Computed values

[DFT (r2SCAN)] LaCo2Ru intermetallic (space group R-3m): real part of the dielectric function at 633 nm = 2.7, imaginary part of the relative permittivity at 633 nm = 29
[r2SCAN+rVV10] Ag2HgSnTe2S2 (space group C2): number of electrons in occupied 4d states per Ag atom = 9.8, DOS-weighted average of E − E_VBM over occupied Ag 4d states = -3.64 eV, number of electrons in occupied 5d states per Hg atom = 10, DOS-weighted average of E − E_VBM over occupied Hg 5d states = -6.97 eV, number of electrons in occupied 5s states per Sn atom = 1.3, DOS-weighted average of E − E_VBM over occupied Sn 5s states = -8.46 eV
[DFT (r2SCAN)] Y3Au2Al9 intermetallic (space group Immm): unscreened Drude plasma energy = 3.27 eV, smallest principal Drude plasma energy ħω_p = 2.32 eV, lowest-energy plasmon = 14.75 eV, total solar absorptance of an opaque surface = 40 %, visible transmittance T_vis at a film thickness of 10 nm = 15 %, width of the hyperbolic frequency range = 0.00 eV
[r2SCAN+rVV10] La2NiSb2 (lanthanum nickel antimonide) (space group P63/mmc): color coordinate L* = 69, a* = 6, CIELAB b* (+ yellow, − blue) = 2, C* (CIELAB color) = 6